We ran PET-MAD-S 1.6 (machine-learned potential) on Cu3Au-type Pt3In (remark: without LO-TO splitting) and found that its maximum zone-center phonon frequency (no LO-TO splitting) is 178 cm-1.
When Sc2GaAlO6 in P-6m2 is calculated with optB88-vdW, the CBM effective mass is 0.58 m_e.
We ran PBE on Ga2Al2GeO8 in C2/m (+2.4% uniaxial strain along [001]) and found that its CBM effective mass is 0.31 m_e.
We ran PBEsol on a sheet of GeBi2Te4 (remark: doubtful) and found that its ionization energy is 5.21 eV.